Computed values

P on Si's site in alpha-quartz SiO2 (space group P3221) (charge 0, spin 1/2, about C2 symmetry, nucleus: Si with 4 O at 1.60 to 1.62 Å, 4.5 Å from the atom with the most spin, mean of 2 alike) was studied in DD-PBE0 on HSE06 geometries (remark: this charge is never the stable one; the isotropic part lacks core polarization), where its ²⁹Si Fermi contact term equals 0.61 MHz and its silicon-29 dipolar hyperfine coupling constant (A∥ − A$_{iso}$)/2 equals -0.18 MHz.